| crystal | symmetry | case | functional | remark | 0–0 transition energy for hole capture starting from charge state +1 [eV] | Franck–Condon shift for hole capture at charge +1 [eV] | average vibrational quantum for hole capture by a center of charge +1 [meV] | S (Huang–Rhys, lower bound) for h⁺ capture at q = +1 | classical barrier ΔE_b for non-radiative hole capture in the +1 charge state [eV] |
|---|---|---|---|---|---|---|---|---|---|
| indium gallium zinc oxide (ZnInGaO4) | R3m | Cr-for-Zn substitution (CrZn) | HSE06 | further charges may be stable | 1.95 | 1.29 | 66 | 19.5 | 0.08 |